Simulation summary

Compound & Space group & Method & Remark & net magnetization [Bohr magnetons per atom] \\
\hline
AlGaCu2Se4 & I-4 & HSE06+D3 & - & 0.0 \\
ZnLaSbO & P4/nmm & r2SCAN & - & 0.0 \\
Cd31WSe32 & Pm-3m & r2SCAN & the magnetic order is undecided & 0.0 \\
Sn3Zr5H & P63/mcm & r2SCAN & - & 0.0 \\
CuHf7Zr8O32 & I-42m & r2SCAN & - & 0.0 \\
SnPtMg2 & P63/mmc & r2SCAN & - & 0.0 \\
InCoFe6 & P4/mmm & r2SCAN & - & 2.2 \\
Ti2ZnCaO6 & R3 & r2SCAN & - & 0.0 \\
In5Co2Hf4 & P2/m & r2SCAN & - & 0.0 \\
Zn4Pt2Ca & P42/mnm & r2SCAN & - & 0.0 \\
TaY3N4 & Cmmm & r2SCAN & - & 0.0 \\
Re2SnO8 & P-3m1 & r2SCAN & - & 0.0 \\